Calculated properties

Ir$_2$TeI$_4$ in P-1; HSE06; calculated E$_{gap}$ 1.9 eV